Crystal  Space group  Theory  Optical absorption edge at 1 μm⁻¹ (direct transitions only) [eV]  Computed energy difference ΔE (absorption onset minus band gap) [eV]  Optical absorption edge at 10 μm⁻¹ (direct transitions only) [eV]  Absorption coefficient at 589 nm from direct transitions [per μm]  Ideal solar conversion efficiency of a 0.5 micron thick PV cell without phonon-assisted absorption [%]
RbNaSb2O4  C2  r2SCAN shifted to the HSE06 gap  3.45  0.17  4.54  0.00  1.3
NaZnVF6  P-31c  r2SCAN+U shifted to the HSE06 gap  3.92  0.25  7.16  0.00  0.2